Crystal; Case; Functional; Remark; Result
gas-phase oxidative addition Rh(hfac)(CO) + H2O → RhH(hfac)(OH)(CO); hfac: hexafluoroacetylacetonate; PW6B95-D3(BJ)//ωB97X-D3(BJ); "the same calculation in ωB97M-V missed its lab check on transition metals' reaction enthalpies; a species has a lower, rearranged form"; reaction enthalpy at 298 K -15.2 kJ/mol
gas-phase reaction Hf(CH3O)3Cp + cyclo[NHSiH2NHSiH2] → Hf(NHSiH2NHSiH2OCH3)(CH3O)2Cp; "second reactant: a molecular model of a silazane ring of two Si; surface modeled: silicon nitride"; PW6B95-D3(BJ)//ωB97X-D3(BJ); "not checked against measurements; the new group bends back onto the metal, which a surface may not allow; a structure keeps a stray imaginary mode"; reaction enthalpy at 298 K -100.1 kJ/mol
gas-phase proton-transfer reaction SnH2(CH3)2 + H2 → SnH3(CH3) + CH4; -; ωB97M-V//ωB97X-D3(BJ); -; "reaction enthalpy at 298 K -35.3 kJ/mol; Gibbs energy of reaction at 100 °C and 1 bar -39.2 kJ/mol; Gibbs energy of reaction at 200 °C and 1 bar -40.0 kJ/mol; Gibbs energy of reaction at 300 °C and 1 bar -40.4 kJ/mol; Gibbs energy of reaction at 400 °C and 1 bar -40.7 kJ/mol"
gas-phase ligand-exchange reaction WH3Cl2 + BH3 → WH4Cl + BH2Cl; -; CCSD(T)//ωB97X-D3(BJ); "not checked against measurements; strong spin-orbit coupling is left out"; reaction enthalpy at 298 K 56.7 kJ/mol
the gas-phase oxidative addition Ir(hfac)(CO) + Si2H6 → Ir(SiH3)2(hfac)(CO); hfac: hexafluoroacetylacetonate; r2SCAN-D4//ωB97X-D3(BJ); the same calculation in ωB97M-V missed its lab check on transition metals' reaction enthalpies; reaction enthalpy at 298 K -295.3 kJ/mol
gas-phase abstraction step Cu(iPr-AMD) + O → Cu(CH3CH(CH3)NC(CH3)NC(CH3)CH3) + OH; iPr-amd: N,N'-diisopropylacetamidinate; PW6B95-D3(BJ)//ωB97X-D3(BJ); the same calculation in ωB97M-V missed its lab check on transition metals' reaction enthalpies; reaction enthalpy at 298 K -100.2 kJ/mol
gas-phase protolysis MoCp2Cl2 + N2H4 → Mo(NH2NH)Cp2Cl + HCl; -; ωB97M-V//ωB97X-D3(BJ); this method missed its lab check on transition metals' reaction enthalpies; "reaction enthalpy at 298 K 71.5 kJ/mol; Gibbs energy of reaction at 100 °C and 1 bar 81.9 kJ/mol; Gibbs energy of reaction at 200 °C and 1 bar 84.3 kJ/mol; Gibbs energy of reaction at 300 °C and 1 bar 86.5 kJ/mol; Gibbs energy of reaction at 400 °C and 1 bar 88.5 kJ/mol"
gas-phase ligand-exchange reaction SiF2(CH2CH3)2 + Zn(C2H5)2 → SiF(CH2CH3)3 + Zn(C2H5)F; -; PW6B95-D3(BJ)//ωB97X-D3(BJ); not checked against measurements; reaction enthalpy at 298 K 38.8 kJ/mol
gas-phase ligand-exchange reaction In(CH3)3 + SnCl4 → In(CH3)2Cl + Sn(CH3)Cl3; -; CCSD(T)//ωB97X-D3(BJ); not checked against measurements; reaction enthalpy at 298 K -94.8 kJ/mol
vapor-phase conversion of MoI4 into Mo(NH2)2I4 via N2H4 oxidative addition; -; ωB97M-V//ωB97X-D3(BJ); this method missed its lab check on transition metals' reaction enthalpies; "reaction enthalpy at 298 K -25.2 kJ/mol; Gibbs energy of reaction at 100 °C and 1 bar 36.4 kJ/mol; Gibbs energy of reaction at 200 °C and 1 bar 52.2 kJ/mol; Gibbs energy of reaction at 300 °C and 1 bar 67.5 kJ/mol; Gibbs energy of reaction at 400 °C and 1 bar 82.4 kJ/mol"
gas-phase ligand-exchange reaction NbHF4 + AlH3 → NbH2F3 + AlH2F; -; r2SCAN-D4//ωB97X-D3(BJ); not checked against measurements; reaction enthalpy at 298 K -6.9 kJ/mol
gas-phase proton-transfer reaction Si(CH3)(OCH3)3 + CH3OH → Si(OCH3)4 + CH4; -; CCSD(T)//ωB97X-D3(BJ); -; reaction enthalpy at 298 K -119.0 kJ/mol